Calculated properties

Calculations on RuOsTe2Se2 (C2) with HSE06 (remark: doubtful: it includes the strain energy of another functional's geometry) yield an OsTeSe–RuTeSe mixing energy (P2/m endmembers as reference) of 0.132 meV/atom.